In4N2PAs (space group P3m1), neutral N vacancy (site 2 of 2), 32-atom cell, from the pure elements; DFT-PBEsol; formation energy: 0.5 eV
AuO (110) (space group I41/a), film 7.2 angstroms in thickness; DFT-PBEsol; work function: 6.1 eV